compound & space group & system & theory & remark & defect formation energy [eV] \\
\hline
RhMoNb$_{14}$ & P4/mmm & neutral missing Nb atom (site 1 of 5), 32-atom supercell, referenced to the pure elements & DFT-PBEsol & - & 3.19 \\
PtIr$_3$Mo$_2$W$_2$ & Pmm2 & neutral missing W atom, 32-atom supercell, referenced to the pure elements & r2SCAN+rVV10 & - & 3.47 \\
ZnPt$_2$Ir & Cmmm & neutral missing Pt atom, 32-atom supercell, referenced to the pure elements & PET-OMAD-S (machine-learned potential) & - & 1.88 \\
In4GaAl2As7 & Cm & neutral As vacancy (site 2 of 7), 42-atom cell, from the pure elements & MACE-MPA-0 (machine-learned potential) & - & 2.17 \\
AlIn$_7$P$_6$As$_2$ & R3m & neutral Al-on-In antisite (site 7 of 7), 48-atom supercell, referenced to the pure elements & hybrid DFT (HSE06) & doubtful: it includes the strain energy of another functional's geometry & -0.70 \\
Zr4TiZn & Cmmm & neutral Ti-on-Zn antisite, 36-atom cell, from the pure elements & DFT-PBEsol & - & 0.66 \\
Cu$_8$P & I4/mmm & neutral missing Cu atom (next to 11 Cu and 1 P), supercell size: 27 atoms, chemical potential limit: P-rich & BEEF-vdW & doubtful: it includes the strain energy of another functional's geometry & 0.74 \\
Ni$_2$Pd$_2$Co & I4/mmm & neutral Ni-on-Co antisite, 25-atom supercell, referenced to the pure elements & DFT (r2SCAN) & - & 0.02 \\
Ga$_3$InTeSe$_3$ & P1 & neutral missing Ga atom (site 5 of 6), 32-atom supercell, referenced to the pure elements & rVV10 & doubtful & 2.07 \\
AlTaTiC & P$\bar{6}$m2 & neutral Ta-on-Al antisite (next to 6 Al and 6 Ta), 32-atom supercell, referenced to the pure elements & DFT (r2SCAN) & - & 1.39 \\
CoZrHfSi$_2$ & C2/m & neutral Co-on-Hf antisite, 30-atom supercell, referenced to the pure elements & MACE-MPA-0 (machine-learned potential) & - & 2.65 \\
ordered CdS$_{0.375}$Se$_{0.625}$ & P3m1 & neutral missing Cd atom (site 5 of 8), 48-atom supercell, referenced to the pure elements & hybrid DFT (HSE06) & doubtful: it includes the strain energy of another functional's geometry & 4.51 \\